Computed values

Formula, System, Functional, Remark, ω_harm [cm-1]
α-cristobalite SiO2(101) with 4.9 single silanols per nm², "band of the O-H stretch of weakly hydrogen-bonded OH bonded to Al and Si (one mode per cell) at the reacting site before the step Al-O-H* + Hf(NMe2)4 → Al-O-Hf(NMe2)3* + HNMe2 (earlier: AlMe3 monomer binds at O-H and loses Me as CH4, then H2O replaces the grafted group's Me with OH, releasing CH4 (twice)), 1.6 nm² cell", DFT (PBEsol), such values missed their lab check in r2SCAN+rVV10, 3304
amorphous HfO2 slab bearing 6.7 OH per square nanometer of surface, "band of the bend of OH bonded to two Hf (the 4th highest in wavenumber of 5 such; one mode per cell) at the reacting site before the step O-H* + MoO2Cl2 → O-MoO2Cl* + HCl, computational cell 1.2 nm² in area", rev-vdW-DF2, "such values missed their lab check in r2SCAN+rVV10; one small patch, and a learned potential made the glass", 740